We ran r²SCAN+D3(BJ)-ATM on neutral antisite Cd on the Zn sublattice (site 1 of 5) in MgCdZn5O7 in R3m, no. 160 (42-atom cell) and found that its calculated largest spacing between adjacent energy levels near the Fermi level is 0.797 eV and its calculated energy of the lowest unoccupied state relative to the highest occupied state is 0.797 eV.